1. Al₄Co (I4/mmm), Si(Al) center (12-fold site), site fraction 1/36: mBEEF (remark: doubtful: it includes the strain energy of another functional's geometry) ΔE_sub 0.61 eV
2. Al₂Zr₃HfC₂ (P3m1), neutral V(Al) center (next to 6 Al and 6 Zr), supercell of 32 atoms: r2SCAN mean radial shift ⟨Δr⟩ of the defect's first neighbours (negative if inward) -0.001 angstrom, maximum atomic displacement in the host lattice 0.120 angstrom
3. AuPdPt₄ (P4/mmm): PBEsol lowest zone-center optical phonon frequency (negative if imaginary) 49.07 cm⁻¹
4. In5PAs4 (Imm2), (100) surface, 6.4 Å film: PBEsol electron affinity (EA) 4.60 eV
5. Mn₆Nb₄SiGe (P-3m1): LDA magnetic moment per atom 0.44 Bohr magnetons per atom
6. CSi₄ (Imm2): PBEsol mean atomic volume 15.5 Å3/atom
7. InAgNi₂ (P-3m1), (10-10) face, 14.6 Å thick film: r2SCAN (remark: doubtful: the cells may differ in a second way, such as a distortion that only some of them made, so their differences needn't come from the stated change) specific surface energy 1.34 J/m^2
8. Mg2Au9 (P-1), neutral Au vacancy (site 1 of 5), 33-atom cell: r2SCAN mean radial shift ⟨Δr⟩ of the defect's first neighbours (negative if inward) -0.054 angstrom, maximum atomic displacement in the host lattice 0.091 angstrom
9. NpS₂ (P4/nmm), (001) face, 14.9 Å thick film: HISS calculated band gap 0.00 eV
10. Rh₅Ge₃ (Pbam): MACE-MPA-0 (machine-learned potential) mean atomic volume 14.4 Å3/atom
11. HfSiO4 (I41/amd), Ge substituting for Si, 1 in 8: LDA calculated largest Eg near the Fermi energy 5.122 eV, calculated gap between the highest occupied and lowest unoccupied levels 5.122 eV [observed: undoped HfSiO4 (amorphous): band gap 6.0 eV]
12. In₄Co (R-3m), Ga(In) center (12-fold site), site fraction 1/28: SG4 DOS near EF (about ±0.4 eV) 0.475 states/eV per atom
13. ordered Sc₀.₅In₀.₅N (Pmma): HISS calculated band gap 2.48 eV
14. Ni₁₂PtFe₂Mn (I4/mmm), neutral Pt(Fe) center, 32-atom supercell, referenced to the pure elements: MACE-MPA-0 (machine-learned potential) formation energy E_f 0.29 eV
15. IrRh2Ni2Al5 (R3m), (11-20) surface, 4.2 Å film: r2SCAN average nearest-neighbor distance 2.495 angstrom, slab thickness d between the centres of the outermost atoms 2.243 angstrom, shortest nearest-neighbor distance 2.462 angstrom
16. AlGaMg₃N₄ (Cc), neutral Al(Mg) center (site 3 of 3), 36-atom supercell, referenced to the pure elements: HSE06 (remark: doubtful: it includes the strain energy of another functional's geometry) formation energy E_f 2.17 eV
17. GaMn₃Hf₂ (P6₃/mmc), (10-10) face, 12.7 Å thick film: HSE06 WF 4.12 eV
18. GeSi₅ (C2), neutral Si(Ge) center, 48-atom supercell, Ge-rich conditions: PBEsol formation energy E_f -0.04 eV
19. GaZr₄Si (P4/mcc): SevenNet-0 (machine-learned potential) mean atomic volume 20.1 Å3/atom
20. Nb₂TiSi₃Ge₃ (C2): optB88-vdW (remark: doubtful: it includes the strain energy of another functional's geometry) formation energy per atom -0.30 eV/atom
21. Cu3Sn (P63/mmc), Y substituting for Sn, 1 in 6: PET-OMat-S (machine-learned potential) ΔE_sub -0.44 eV
22. ZnIr₂V (P4/mmm), (110) face, 9.9 Å thick film: rev-vdW-DF2 DOS near EF (about ±0.2 eV) 0.665 states/eV per atom
23. Tl2PtCl5Br (I4mm), neutral H interstitial, 36-atom cell, from the pure elements: HSE06 formation energy E_f 0.43 eV
24. Al₃AgNi₂ (P4/mmm): PBEsol formation energy per atom -0.48 eV/atom